DFT results

gaseous Hf(NCO)⁺, singlet, cation of: (isocyanato)hafnium by ωB97M-V//ωB97X-D3(BJ) (remark: spin-contaminated) → electronic energy of the triplet relative to the singlet 0.48 eV
bare amorphous HfO2 substrate, inhibitor layer of butanethiol (bound by BuSH → C4H9S* + H*), 1.19 nm² periodic slab model by HSE06-D3(BJ)//r²SCAN+rVV10 (remark: r2SCAN+rVV10 missed its lab check on layers' densities and losses; one more molecule would fit; one patch of a glass that a learned potential made) → saturation coverage (until sites run out or further molecules gain over 0.5 eV less than the first) 1.7 molecules per nm²
a free-standing (101) film of 8 cation layers cut from polar orthorhombic (Pca21) ZrO2, polar axis c, 1×2 cell, with 3 × (F⁻ added on the positive face and O replaced by F on the negative face) per 74 Å² cell by r²SCAN+rVV10 (remark: not checked against measurements) → effective coordination number in cation layer 7 (counted from the polarization's positive face) 6.5, effective coordination number in cation layer 8 (counted from the polarization's positive face) 5.0
a shorted capacitor of wurtzite Al0.67Sc0.33N (0001) between Al(111) electrodes, 6 cation planes thick, ordered alloy with zigzag chains of the rarer cation, fcc Al strained to fit the film, abrupt single-domain model, planes counted from the interface that the polarization points away from by r²SCAN+rVV10 (remark: not checked against measurements; an electrode reconstructed) → out-of-plane polar cation-anion offset in cation plane 1 0.49 Å, out-of-plane polar cation-anion offset in cation plane 2 0.52 Å, out-of-plane polar cation-anion offset in cation plane 3 0.52 Å, out-of-plane polar cation-anion offset in cation plane 4 0.51 Å, out-of-plane polar cation-anion offset in cation plane 5 0.50 Å, out-of-plane polar cation-anion offset in cation plane 6 0.55 Å
P42/nmc tetragonal Hf0.5Zr0.5O2, Ga on 6.25% of cation sites, compensating O vacancies on 1.56% of O sites, +1% biaxial strain relative to the polar phase's (111) plane, lowest-energy orientation for this phase, one Hf15Zr15Ga2O63 SQS cell by PBEsol (remark: the same calculation in r2SCAN+rVV10 missed its lab check; the tetragonal cell is distorted, and is tetragonal only on average) → mean static permittivity (at fixed strain) 35.9, static permittivity normal to the film (at fixed strain, with its fourfold axis at about 55° to the film's normal) 33.5, lowest principal static permittivity (at fixed strain) 20.6, middle principal static permittivity (at fixed strain) 41.1, highest principal static permittivity (at fixed strain) 46.0
gas-phase reaction SiCl3OCH3 → SiCl3O + CH3 by r²SCAN-D4//PBE0-D3(BJ) (remark: not checked against measurements) → reaction enthalpy at 298 K 376.8 kJ/mol
a (111) superlattice of perovskite SrTiO3 and BaTiO3, 1 and 1 cation planes in turn, stress-free, space group R3m, pseudocubic axes a ≤ b ≤ c, single domain at 0 K and fixed strain by r²SCAN+rVV10 with PBEsol's Born charges and ε∞ (remark: this method missed its lab check; functionals disagree over twofold along one direction; the cell is polar, so this may be a frozen ferroelectric's response; omits the quantum motion that keeps real SrTiO3 non-polar) → mean static permittivity 108, static permittivity normal to the layers 60.6, static permittivity along a 108, static permittivity along b 108, static permittivity along c 108
GeF(NH2) → GeF + NH2 (gas phase) by r²SCAN-D4//ωB97X-D3(BJ) (remark: not checked against measurements) → bond dissociation energy at 0 K 3.77 eV
ligand-exchange pathway from RhCl(CO)2 + Zn(C2H5)2 to Rh(C2H5)(CO)2 + Zn(C2H5)Cl in the gas phase by PBE0-D3(BJ)//ωB97X-D3(BJ) (remark: not checked against measurements) → reaction enthalpy at 298 K -90.2 kJ/mol
amorphous In-Ga mixed oxide with a molar In-to-Ga ratio of 2:1, O atom (bonded to 4 In; 3.08 Å from the defect) at an O vacancy holding one H (charge +1; as H on metal; the missing O was bonded to 2 In and 1 Ga; nearest metals In at 1.9 Å, In at 2.1 Å, Ga at 2.6 Å, Ga at 3.1 Å and Ga at 3.3 Å) by r2SCAN (remark: such values missed their lab check; a learned potential made the glass) → quadrupole coupling C_Q of ¹⁷O 1.66 MHz, field-gradient asymmetry η 0.71
MnP-type PW (Pnma) by RPBE//rev-vdW-DF2 (remark: not checked against measurements) → formation energy (from solid W and black phosphorus) -0.36 eV/atom
cubic SiC (3C, F-43m) doped with 4.5×10²⁰ cm⁻³ Sn (0.926% of the Si sites), without spin-orbit coupling, periodic arrangement of neutral dopant atoms, undoped bulk r2SCAN cell dimensions by TASK on r²SCAN geometries (remark: not checked against measurements) → number of free carriers per dopant in the host's bands 0.00
Si (Fd-3m), isotropic in-plane tensile strain, (111) orientation, out-of-plane lattice spacing optimized by r2SCAN → volume change (at 0.8% biaxial strain) 1.3 %, volume change (at 2% biaxial strain) 3.2 %, volume change (at 4% biaxial strain) 6.6 %, volume change (at 6% biaxial strain) 10.1 %, volume change (at 8% biaxial strain) 13.7 %, volume change (at 10% biaxial strain) 17.4 %
dissociation AlH(Me-amd)* → AlH* + Me-amd* on the Cu(111) surface, Me-amd: N,N'-dimethylacetamidinate by RPBE//rev-vdW-DF2 (remark: this method puts whole depositions too far uphill) → reaction energy (each species adsorbed separately) 1.56 eV
amorphous phase of In-Ga-Zn-O with 3:1:1 cation stoichiometry, 14 Ga atoms, defect-free, melt-quenched sample 3 by r2SCAN (remark: not checked against measurements; a learned potential made the glass) → mean initial-state Ga 1s binding-energy shift (of the 12 bonded to 4 O, relative to the mean of all) 0.01 eV
B solute at the Σ9 (221)[1-10] STGB in bcc Mo, interstitial site, solute coverage 3.36 atoms/nm² by LAK + Landauer transport (remark: the same calculation in r2SCAN missed its lab check on pure metals' clean boundaries; the solute changed the boundary's structure; may not be converged) → specific resistance added to the clean boundary's 0.277 fΩ m², specific resistance 1.22 fΩ m², mean electron reflection probability 58.4 %, Landauer conductance per area 0.4783 ×10¹⁵ S/m²